DFT results

Pd₂PtZn (space group P4/mmm, no. 123); r2SCAN meta-GGA; shear modulus 66.8 GPa; modulus of elasticity 180 GPa; Poisson's ratio 0.35; theoretical density 13.6 g/cm^3; hydrostatic bulk modulus 195 GPa; A^U 0.99
La₂PtSn₂ (space group C2/m, no. 12); r2SCAN meta-GGA; shear modulus 34.3 GPa; modulus of elasticity 89.1 GPa; Poisson's ratio 0.30; theoretical density 8.58 g/cm^3; hydrostatic bulk modulus 73.9 GPa; A^U 0.31
V₃Mn₄Co (space group P4/mmm, no. 123); r2SCAN meta-GGA; shear modulus 89.8 GPa; modulus of elasticity 214 GPa; Poisson's ratio 0.19; theoretical density 7.04 g/cm^3; hydrostatic bulk modulus 114 GPa; A^U 0.01
Zr₅SnGe₂ (space group I4/mcm, no. 140); r2SCAN meta-GGA; shear modulus 70.5 GPa; modulus of elasticity 177 GPa; Poisson's ratio 0.26; theoretical density 7.20 g/cm^3; hydrostatic bulk modulus 121 GPa; A^U 0.13
CuSc₂Se₄ (space group Fd-3m, no. 227); r2SCAN meta-GGA; shear modulus 22.6 GPa; modulus of elasticity 61.2 GPa; Poisson's ratio 0.35; theoretical density 4.84 g/cm^3; hydrostatic bulk modulus 68.7 GPa; A^U 0.14
LaYAl₆ (space group P-6m2, no. 187); r2SCAN meta-GGA; shear modulus 43.8 GPa; modulus of elasticity 108 GPa; Poisson's ratio 0.24; theoretical density 3.85 g/cm^3; hydrostatic bulk modulus 67.9 GPa; A^U 1.1
C₁₄H₁₉N₃ (space group P2₁, no. 4); r2SCAN+rVV10; shear modulus 4.5 GPa; modulus of elasticity 12.0 GPa; Poisson's ratio 0.33; theoretical density 1.25 g/cm^3; hydrostatic bulk modulus 11.3 GPa; A^U 1.6
Ag2HgGeS4 (space group I-42m); r2SCAN meta-GGA; shear modulus 16.0 GPa; modulus of elasticity 44.1 GPa; Poisson's ratio 0.38; theoretical density 5.53 g/cm^3; hydrostatic bulk modulus 60.7 GPa; A^U 0.81; vs experimental value: Ag2HgGeS4 (orthorhombic): density = 5.629 g/cm³ (calculated from X-ray cell)
SrPd₂Zn₃ (space group P6/mmm, no. 191); r2SCAN meta-GGA; shear modulus 36.5 GPa; modulus of elasticity 96.2 GPa; Poisson's ratio 0.32; theoretical density 7.50 g/cm^3; hydrostatic bulk modulus 86.1 GPa; A^U 0.14
C₉H₁₆N₃O₂P (space group P2₁, no. 4); r2SCAN+rVV10; shear modulus 6.5 GPa; modulus of elasticity 16.9 GPa; Poisson's ratio 0.30; theoretical density 1.49 g/cm^3; hydrostatic bulk modulus 13.8 GPa; A^U 1.1
CaIrO3-type NaCoF₃; r2SCAN+U; shear modulus 30.3 GPa; modulus of elasticity 79.6 GPa; Poisson's ratio 0.31; theoretical density 4.05 g/cm^3; hydrostatic bulk modulus 70.1 GPa; A^U 0.77
MoCr2Si (space group Ama2); r2SCAN meta-GGA; shear modulus 140 GPa; modulus of elasticity 341 GPa; Poisson's ratio 0.22; theoretical density 7.44 g/cm^3; hydrostatic bulk modulus 201 GPa; A^U 0.07
Zr₄IrZn (space group I422, no. 97); r2SCAN meta-GGA; shear modulus 32.7 GPa; modulus of elasticity 90.4 GPa; Poisson's ratio 0.38; theoretical density 8.67 g/cm^3; hydrostatic bulk modulus 128 GPa; A^U 0.80
IrPt₇ (space group Fm-3m, no. 225); r2SCAN meta-GGA; shear modulus 70.4 GPa; modulus of elasticity 195 GPa; Poisson's ratio 0.39; theoretical density 21.4 g/cm^3; hydrostatic bulk modulus 285 GPa; A^U 0.14
TiRh₂Au (space group P4/mmm, no. 123); r2SCAN meta-GGA; shear modulus 111 GPa; modulus of elasticity 287 GPa; Poisson's ratio 0.29; theoretical density 12.7 g/cm^3; hydrostatic bulk modulus 223 GPa; A^U 0.45
Cs(NH₃)NH₂ (space group Pnma, no. 62); r2SCAN meta-GGA; shear modulus 6.4 GPa; modulus of elasticity 16.7 GPa; Poisson's ratio 0.30; theoretical density 2.91 g/cm^3; hydrostatic bulk modulus 13.7 GPa; A^U 0.55
HfRuAl (space group Cmcm); r2SCAN meta-GGA; shear modulus 76.4 GPa; modulus of elasticity 200 GPa; Poisson's ratio 0.31; theoretical density 10.1 g/cm^3; hydrostatic bulk modulus 172 GPa; A^U 0.50
Sr₂CaZn₃ (space group P4/mmm, no. 123); r2SCAN meta-GGA; shear modulus 19.5 GPa; modulus of elasticity 48.2 GPa; Poisson's ratio 0.23; theoretical density 4.12 g/cm^3; hydrostatic bulk modulus 30.2 GPa; A^U 0.22
Ba2Mg2As2O (space group C2/m); r2SCAN meta-GGA; shear modulus 33.9 GPa; modulus of elasticity 83.5 GPa; Poisson's ratio 0.23; theoretical density 4.79 g/cm^3; hydrostatic bulk modulus 50.8 GPa; A^U 0.43
La₆Ir₃Ag (space group P2₁/m, no. 11); r2SCAN meta-GGA; shear modulus 14.7 GPa; modulus of elasticity 40.3 GPa; Poisson's ratio 0.37; theoretical density 8.31 g/cm^3; hydrostatic bulk modulus 48.4 GPa; A^U 0.83
CaBi7Ti6O24 (space group P1); r2SCAN meta-GGA; shear modulus 55.3 GPa; modulus of elasticity 137 GPa; Poisson's ratio 0.24; theoretical density 7.44 g/cm^3; hydrostatic bulk modulus 84.7 GPa; A^U 0.58
YSc₅Zn₄ (space group P4/mmm, no. 123); r2SCAN meta-GGA; shear modulus 43.2 GPa; modulus of elasticity 107 GPa; Poisson's ratio 0.24; theoretical density 4.63 g/cm^3; hydrostatic bulk modulus 68.8 GPa; A^U 0.65
Y₃ZrAl₈ (space group P3m1, no. 156); r2SCAN meta-GGA; shear modulus 74.6 GPa; modulus of elasticity 176 GPa; Poisson's ratio 0.18; theoretical density 4.07 g/cm^3; hydrostatic bulk modulus 92.1 GPa; A^U 0.05
Y₄Ir₂Au (space group R-3m, no. 166); r2SCAN meta-GGA; shear modulus 36.9 GPa; modulus of elasticity 98.6 GPa; Poisson's ratio 0.34; theoretical density 9.55 g/cm^3; hydrostatic bulk modulus 101 GPa; A^U 0.65
La₂YRh₄As₃ (space group P-4m2, no. 115); r2SCAN meta-GGA; shear modulus 35.0 GPa; modulus of elasticity 95.8 GPa; Poisson's ratio 0.37; theoretical density 8.46 g/cm^3; hydrostatic bulk modulus 123 GPa; A^U 1.9
CaMgAg₂ (space group P4/mmm, no. 123); r2SCAN meta-GGA; shear modulus 23.0 GPa; modulus of elasticity 60.0 GPa; Poisson's ratio 0.31; theoretical density 5.40 g/cm^3; hydrostatic bulk modulus 51.9 GPa; A^U 0.99
CaCuAg₂Al₂ (space group Cmmm, no. 65); r2SCAN meta-GGA; shear modulus 45.7 GPa; modulus of elasticity 116 GPa; Poisson's ratio 0.27; theoretical density 5.61 g/cm^3; hydrostatic bulk modulus 82.8 GPa; A^U 0.16
ScTaB₄ (space group Immm, no. 71); r2SCAN meta-GGA; shear modulus 257 GPa; modulus of elasticity 580 GPa; Poisson's ratio 0.13; theoretical density 7.96 g/cm^3; hydrostatic bulk modulus 258 GPa; A^U 0.15
LaCuZn₂Ga (space group Imm2, no. 44); r2SCAN meta-GGA; shear modulus 33.4 GPa; modulus of elasticity 88.3 GPa; Poisson's ratio 0.32; theoretical density 7.09 g/cm^3; hydrostatic bulk modulus 82.5 GPa; A^U 1.6
Ca4LaS5 (space group I4/mmm); r2SCAN meta-GGA; shear modulus 43.4 GPa; modulus of elasticity 107 GPa; Poisson's ratio 0.23; theoretical density 3.22 g/cm^3; hydrostatic bulk modulus 65.9 GPa; A^U 0.49
Y₁₂Co₆Bi (space group Im-3, no. 204); r2SCAN meta-GGA; shear modulus 31.4 GPa; modulus of elasticity 79.2 GPa; Poisson's ratio 0.26; theoretical density 5.82 g/cm^3; hydrostatic bulk modulus 55.2 GPa; A^U 0.00
Mg3Si2As4 (space group C2/c); r2SCAN meta-GGA; shear modulus 33.0 GPa; modulus of elasticity 83.2 GPa; Poisson's ratio 0.26; theoretical density 3.87 g/cm^3; hydrostatic bulk modulus 57.6 GPa; A^U 0.68